[TASK] CdIn2SiAs4 in I-42m: calculated direct–fundamental bandgap difference (TASK) = 0.00 eV
[TASK] monoclinic Ba2 Li3 N4 Ta1 in C2/c: calculated direct–fundamental bandgap difference (TASK) = 0.09 eV
[TASK] monoclinic O5 Sb1 Ta1 in C2/c: calculated direct–fundamental bandgap difference (TASK) = 0.44 eV
[TASK] orthorhombic Cd2 S1 Se2 Zn1 in Cmc2_1: calculated direct–fundamental bandgap difference (TASK) = 0.00 eV
[TASK] tetragonal O6 Sn1 Ti2 in P4_2/mnm: calculated direct–fundamental bandgap difference (TASK) = 0.00 eV
[TASK] monoclinic Mo2 O7 Zn1 in P2_1: calculated direct–fundamental bandgap difference (TASK) = 0.00 eV
[TASK] orthorhombic cesium zinc orthophosphate in Pna2_1: calculated direct–fundamental bandgap difference (TASK) = 0.00 eV
[TASK] monoclinic Cu2 S3 Se1 Si1 Zn1 in Cm: calculated direct–fundamental bandgap difference (TASK) = 0.00 eV